NbO2 in P21/c, no. 14, (001) facet, 5.1 Å thick layer by vdW-DF-cx => calculated direct band gap 0.801 eV
Lu2O5Zr in Cmcm, no. 63, (001) facet, 5.4 Å thick layer by HISS+SOC => calculated direct band gap 4.915 eV
Bi3SbTe6 in P21/m, no. 11 by GGA-PBEsol => formation energy from the elements -0.15 eV atom⁻¹
Cu2S4Tl2Zr in C2/m, no. 12 by r²SCAN (remark: doubtful) => hole eff. mass (directional harmonic avg.) 0.955 m_e
AlBaO8P2 in P-3m1, no. 164 by LAK => calculated bandgap energy 0.00 eV
Ge4Pt4Y3 in C2/m, no. 12, neutral yttrium self-interstitial, 33-site supercell, all Δμ = 0 relative to the elemental phases by GGA-PBEsol => ΔEf 2.35 eV
CsBe2I5 in C2, neutral Be vacancy, 32-atom cell by GGA-PBEsol => average outward movement of the atoms coordinating the defect site -0.088 Å, maximum host-atom displacement 1.969 Å
CrB, (100) film, about 9 Å thick, with Ta for the outermost Cr by r²SCAN => electronic density of states near the Fermi level (within about 0.2 eV) 0.636 states/eV per atom
Cu4GaPd7 in P-3m1, no. 164 by r²SCAN => formation energy from the elements -0.23 eV atom⁻¹
BiNiZr in F-43m, no. 216 by MACE-MPA-0 (machine-learned potential) => polycrystalline longitudinal sound velocity 4.333 km/s, speed of sound (shear waves, polycrystal) 2.240 km/s, θD^el 273.0 K
Co4Sb2Sc in P42/mnm, no. 136, (100) facet, 7.3 Å thick layer by r²SCAN => electronic density of states near the Fermi level (within about 0.2 eV) 0.523 states/eV per atom, DOS spin polarization near EF -49.91 %, largest atomic spin magnetic moment 1.954 μ_B
Fr2TlTaO4 in Imm2 by r2SCAN0 => calculated width of the largest electronic gap close to EF 5.777 eV, calculated E_LUMO − E_HOMO 5.777 eV